With HISS, we obtain for the (100) Ru₂Si₂Zr surface (I4/mmm) (6.1 Å thin film) (remark: doubtful: it includes the strain energy of another functional's geometry) a surface energy of 2.84 J/m2. With DFT-r2SCAN, we obtain for the (11-20) CoCuPdSn surface (P3m1) (3.9 Å thin film) a surface energy of 0.91 J/m2.